Computed values

According to r2SCAN, the (11-20) surface of Cd2HgS3 [P3m1] (8.3 Å film) has a calculated smallest valence-to-conduction band gap at the same k-point of 1.650 eV.

According to r2SCAN, a (11$\bar{2}$0)-oriented Mg$_2$CdZn$_2$Se$_5$ surface [R3m] (6.2 Å thick film) has a calculated smallest valence-to-conduction band gap at the same k-point of 2.522 eV.